Calculated properties

- Rh(C2H4)2/Rh(211): rev-vdW-DF2 (remark: a pose with a barely broken bond is lower; some starts fell apart, so it may be short-lived) shortest rhodium-rhodium bond from adsorbate to surface 2.60 Å, smallest bond length between C of the adsorbate and Rh of the surface 2.09 Å, smallest bond length between H of the adsorbate and Rh of the surface 1.92 Å, C–H bond distance in the adsorbate 1.15 Å, longest Rh-C bond length in the adsorbate 2.19 Å, max. C-C bond length (adsorbate) 1.48 Å